Simulation summary

Q: What does r2SCAN meta-GGA give for the (130) surface of SrLaGa3 (space group Cmcm) (ending in Ga over Ga and Sr)?
A: The WF is 3.9 eV.

Q: What does r2SCAN meta-GGA give for monoclinic intermetallic Ba2Rh2In3(001) (space group C2/m, monoclinic) (terminated by half a plane of In over Rh)?
A: The WF is 3.3 eV.

Q: What does r2SCAN meta-GGA give for rhombohedral Sc2AsSe(10-11) (space group R-3m, rhombohedral) (terminated by Sc over As)?
A: The WF is 3.1 eV.

Q: What does r2SCAN meta-GGA give for L12 zirconium trialuminide(110) (terminated by half a plane of Al over ZrAl)?
A: The WF is 4.2 eV.
Experimentally, ZrAl3 (phase not stated) has a work function of 3.31 eV (1400 K, approximate).

Q: What does r2SCAN meta-GGA give for B2 TiIr(111) (terminated by half a plane of Ti over Ir)?
A: The WF is 3.7 eV.

Task: estimate the r2SCAN meta-GGA result for the (001) surface of Rh2FeSn (space group I4/mmm) (ending in 2 Rh over FeSn).
Answer: WF 4.7 eV

Q: What does r2SCAN meta-GGA give for hexagonal intermetallic UCoGa(10-10) (space group P-62m, hexagonal) (terminated by UCoGa over Ga)?
A: The WF is 3.2 eV.

Q: What does r2SCAN meta-GGA give for rhombohedral intermetallic Zr2Co3Ir(0001) (space group R-3m, rhombohedral) (terminated by half a plane of Zr over Ir)?
A: The WF is 4.1 eV.

Q: What does r2SCAN meta-GGA give for orthorhombic ordered YMg0.25Zn0.75(011) (space group Pmmm, orthorhombic) (terminated by Mg (out of YMg) over YZn)?
A: The WF is 3.5 eV.

Q: What does r2SCAN meta-GGA give for tetragonal intermetallic TiRu4Al3(001) (space group I4/mmm, tetragonal) (terminated by 2 Ru over TiAl)?
A: The WF is 4.1 eV.

Task: estimate the r2SCAN meta-GGA result for tetragonal intermetallic Sr2Pd3CuSn4(100) (space group P-4m2, tetragonal) (terminated by SrPd2Sn2 over SrPdCuSn2).
Answer: WF 3.9 eV

Task: estimate the r2SCAN meta-GGA result for a (10-1)-oriented surface of monoclinic titanium molybdenum carbide (Ti5MoC6) (space group C2/m, monoclinic) (terminated by Ti5MoC6 over Ti5MoC6).
Answer: WF 4.0 eV

Task: estimate the r2SCAN meta-GGA result for a (001)-oriented surface of orthorhombic SRO (SrRuO3) (space group C222_1, orthorhombic) (terminated by SrO over O and Ru).
Answer: WF 2.7 eV
Measurements on SrRuO3 (Pnma) find a work function of 5.3 eV (approximate value).

Task: estimate the r2SCAN meta-GGA result for orthorhombic ordered YGe0.25Si0.75(100) (space group Pmm2, orthorhombic) (terminated by Y2Si2 over Y2GeSi).
Answer: WF 3.1 eV

Task: estimate the r2SCAN meta-GGA result for the (100) surface of A15 Mo3Si (space group Pm-3n) (ending in Mo over Mo2Si).
Answer: WF 4.0 eV

Q: What does r2SCAN meta-GGA give for a (100)-oriented surface of tetragonal vanadium dihydride (VH2) (space group I4/mmm, tetragonal) (terminated by half a plane of VH2 over VH2)?
A: The WF is 3.8 eV.

Q: What does r2SCAN meta-GGA give for a (011)-oriented surface of orthorhombic titanium ruthenium silicide (TiRuSi) (space group Ima2, orthorhombic) (terminated by Si over Ti2Ru2)?
A: The WF is 4.3 eV.

Task: estimate the r2SCAN meta-GGA result for tetragonal intermetallic Fe7Co(100) (space group P4/mmm, tetragonal) (terminated by 4 Fe over Fe3Co).
Answer: WF 4.9 eV

Q: What does r2SCAN meta-GGA give for the (001) surface of EuCo2As2 (space group I4/mmm) (ending in As over 2 Co)?
A: The WF is 4.9 eV.

Q: What does r2SCAN meta-GGA give for monoclinic intermetallic Ca2Pt2Al(100) (space group C2/c, monoclinic) (terminated by Ca over Pt)?
A: The WF is 3.2 eV.

Q: What does r2SCAN meta-GGA give for a (130)-oriented surface of orthorhombic hafnium tantalum phosphide (HfTa2P) (space group Cmcm, orthorhombic) (terminated by P over Hf)?
A: The WF is 4.2 eV.

Q: What does r2SCAN meta-GGA give for L21 Ru2MnSn(111) (terminated by Ru over Sn)?
A: The WF is 4.0 eV.

Task: estimate the r2SCAN meta-GGA result for the (103) surface of Cu2BeSnS4 (space group I-42m) (ending in half a plane of Cu over S).
Answer: WF 5.5 eV

Q: What does r2SCAN meta-GGA give for monoclinic intermetallic La8CoRuRh2(001) (space group P2/m, monoclinic) (terminated by 2 La over CoRu)?
A: The WF is 2.5 eV.

Task: estimate the r2SCAN meta-GGA result for tetragonal La3Ni2B2N3(001) (space group I4/mmm, tetragonal) (terminated by LaN over B).
Answer: WF 2.0 eV

Task: estimate the r2SCAN meta-GGA result for the (101) surface of LaMnIrGe2 (space group I-4m2) (ending in Mn over Ge).
Answer: WF 4.2 eV

Q: What does r2SCAN meta-GGA give for the (10-11) surface of CuGePS (space group R3m) (ending in Cu over P)?
A: The WF is 5.6 eV.

Task: estimate the r2SCAN meta-GGA result for MnVO3-II(010) (terminated by O over V).
Answer: WF 4.5 eV

Task: estimate the r2SCAN meta-GGA result for hexagonal intermetallic HfMn6Sn6(0001) (space group P6/mmm, hexagonal) (terminated by Sn over 3 Mn).
Answer: WF 4.6 eV

Q: What does r2SCAN meta-GGA give for the (001) surface of Y3RhSi3 (space group C2/m) (ending in YSi over YSi)?
A: The WF is 3.0 eV.

Task: estimate the r2SCAN meta-GGA result for Heusler Rh2MnAl(111) (terminated by half a plane of Rh over Mn).
Answer: WF 4.2 eV

Task: estimate the r2SCAN meta-GGA result for the (001) surface of Pd3S (space group Cmcm) (ending in half a plane of Pd over Pd2S).
Answer: WF 4.7 eV